First-principles data

1. bare monoclinic HfO2(-111), C atom (in CH3S; bonded to 3 H and S) of reacted MeSH (split into CH3S (on Hf) and H (on O)), coverage 0.76 per nm²: HSE06 ΔSCF on r2SCAN+rVV10 geometries (remark: its lab check passed, but had no case like this; other products may be lower) BE(C 1s) relative to E_vac of the surface prior to adsorption (single-line experimental calibration) 290.16 eV